Calculated properties

trigonal In$_3$Rh$_2$ (P$\bar{3}$m1)
functional: DFT-r2SCAN
shear modulus: 47 GPa
Young's modulus: 126 GPa

rhombohedral GeLu$_2$Te (R$\bar{3}$m)
functional: DFT-r2SCAN
shear modulus: 47 GPa
Young's modulus: 114 GPa

Gd2ScNbO7 (Imma)
functional: DFT-r2SCAN
shear modulus: 96 GPa
Young's modulus: 244 GPa

orthorhombic AsCuTe (Pnma)
functional: DFT-r2SCAN
shear modulus: 23 GPa
Young's modulus: 62 GPa

Y4Ge3 (I-43d)
functional: DFT-PBEsol
shear modulus: 46 GPa
Young's modulus: 114 GPa

wurtzite GaP (P63mc)
functional: DFT-r2SCAN
shear modulus: 57 GPa
Young's modulus: 141 GPa
experiment: GaP (F-43m): shear modulus 56.5 GPa, Young's modulus 140 GPa

tetragonal As$_2$NiO$_4$ (P4$_2$/mbc)
functional: r2SCAN+U
shear modulus: 31 GPa
Young's modulus: 81 GPa

YAlSe3 (P21/c)
functional: DFT-r2SCAN
shear modulus: 20 GPa
Young's modulus: 52 GPa

orthorhombic Ru$_5$Si$_3$ (Pbam)
functional: DFT-r2SCAN
shear modulus: 123 GPa
Young's modulus: 319 GPa

tetragonal protactinium diphosphide (P4/nmm)
functional: r2SCAN+rVV10
shear modulus: 69 GPa
Young's modulus: 176 GPa

tetragonal As$_2$Ni$_4$Sc (P4$_2$/mnm)
functional: DFT-r2SCAN
shear modulus: 66 GPa
Young's modulus: 174 GPa

trigonal Ca$_2$K$_2$O$_7$Si$_2$ (P$\bar{3}$1m)
functional: DFT-r2SCAN
shear modulus: 53 GPa
Young's modulus: 136 GPa

Bi10Te3 (R-3m)
functional: r2SCAN+rVV10
shear modulus: 19 GPa
Young's modulus: 47 GPa

MgPdBi (F-43m)
functional: r2SCAN+rVV10
shear modulus: 28 GPa
Young's modulus: 75 GPa

monoclinic HfN$_4$Ti$_4$ (C2/m)
functional: DFT-r2SCAN
shear modulus: 130 GPa
Young's modulus: 330 GPa

monoclinic Co$_2$FeNi$_8$ (C2/m)
functional: DFT-r2SCAN
shear modulus: 103 GPa
Young's modulus: 266 GPa